Simulation summary

CsRbAgBiBr₆ (No. 99) by LDA -> energy of formation -1.33 eV/atom
Sc₄In₂GaAlN₈ (No. 8) by PBEsol -> mean distance from In to its 6 nearest neighbours 2.287 Å, mean distance from Ga to its 6 nearest neighbours 2.170 Å
Zr₂MoRh₃ (No. 166), neutral Rh-site vacancy, 24-site supercell, all Δμ = 0 relative to the elemental phases by PBE -> defect formation energy 2.78 eV
ZnTlGaO4 (R3m), (11-20) surface, 8.5 Å film by PBEsol -> surface energy 0.89 J/m2
Bi₂Sb₂SeTe₅, As substituting for Te (next to 1 Bi and 2 Sb) in a sheet, dopant: As, 20% by LDA (remark: doubtful) -> work function 5.29 eV
YAuZn₄ (112̄0) surface (No. 191), film 8.8 angstroms in thickness by r²SCAN+rVV10 -> work function 4.06 eV
Sn₃S₅Se, I substituting for S (site 1 of 2) in a sheet, dopant: I, 20% by PBE -> computed widest gap near the Fermi level 1.215 eV, computed gap between filled and empty levels 0.000 eV
Pb₃Sn₂S₅ (010) surface (No. 12), film 11.7 angstroms in thickness by optB86b-vdW (remark: doubtful: it includes the strain energy of another functional's geometry) -> surface energy 0.34 J/m2